Computed values

When tetragonal lanthanum dibromide in I4/mmm, tetragonal is calculated with r2SCAN meta-GGA, the room-temperature resistivity is 47.2 uOhm cm.